1. Sc5As4Te(105) surface (Immm, No. 71): r2SCAN+rVV10 surface energy per unit area 0.8 J m⁻²
2. Ga7Al24RuN32(110) surface (Cm, No. 8): r2SCAN surface energy per unit area 2.2 J m⁻²
3. KCd4As3(0001) surface (R-3m, No. 166): r2SCAN surface energy per unit area 0.4 J m⁻²
4. NdGaSb2(112) surface (I-42d, No. 122): r2SCAN surface energy per unit area 0.7 J m⁻²